Computed values

Formula & Symmetry & Functional & Remark & ΔH_mix relative to AuGeBi (P3m1) and AuGeSb (P3m1) [meV atom⁻¹] \\
\hline
Au4Ge4Bi3Sb & P3m1 & HSE06 & doubtful: the cell and its end members may not have kept one structure & 3.844 \\